DFT results

Task: estimate the r²SCAN result for a substitutional Al impurity at the Ga site (site 4 of 4) in HgGa₄Sb₄Se [R3m, No. 160] (1 of 16 replaced).
Answer: lattice parameter along the a axis 4.344 Å, lattice parameter c 53.21 Å, avg. dopant–NN distance (4 neighbors) 2.668 Å and per-atom volume change ΔV/V_0 0.134 %

Q: What does r²SCAN give for Y₂RhPd [P4/mmm, No. 123]?
A: The lattice parameter along the a axis is 3.454 Å and the lattice parameter c is 6.927 Å.

Q: What does HSE give for a substitutional vanadium impurity at the Zn site in wurtzstannite Cu₂ZnGeS₄ (1 of 4 replaced)?
A: The lattice parameter along the a axis is 7.584 Å, the unit-cell parameter b is 6.504 Å, the lattice parameter c is 6.183 Å, the avg. dopant–NN distance (4 neighbors) is 2.430 Å and the per-atom volume change ΔV/V_0 is 0.673 %.

Q: What does r²SCAN give for a substitutional Si impurity at the Al site in InGa₂AlAs₄ [Pm, No. 6] (1 of 4 replaced)?
A: The lattice parameter along the a axis is 7.115 Å, the unit-cell parameter b is 4.096 Å, the lattice parameter c is 7.073 Å, the avg. dopant–NN distance (4 neighbors) is 2.418 Å and the per-atom volume change ΔV/V_0 is 0.559 %.

Q: What does r²SCAN give for a substitutional W impurity at the Ru site in CsCl-type RuAl (1 of 32 replaced)?
A: The lattice parameter along the a axis is 2.989 Å and the per-atom volume change ΔV/V_0 is 0.616 %.

Q: What does r²SCAN give for Ca₂LaAlN [P2/m, No. 10]?
A: The lattice parameter along the a axis is 4.931 Å, the unit-cell parameter b is 4.940 Å and the lattice parameter c is 5.032 Å.

Task: estimate the r²SCAN result for a substitutional La impurity at the Ca site in SrCaGaSi [Amm2, No. 38] (1 of 7 replaced).
Answer: lattice parameter along the a axis 4.161 Å, unit-cell parameter b 4.597 Å, lattice parameter c 11.48 Å, avg. dopant–NN distance (7 neighbors) 3.232 Å and per-atom volume change ΔV/V_0 0.563 %

Q: What does GGA-PBEsol give for a substitutional B impurity at the C site in LiCO₂ [P2₁/c, No. 14] (1 of 8 replaced)?
A: The lattice parameter along the a axis is 3.582 Å, the unit-cell parameter b is 5.056 Å, the lattice parameter c is 9.516 Å, the avg. dopant–NN distance (2 neighbors) is 1.296 Å and the per-atom volume change ΔV/V_0 is -3.729 %.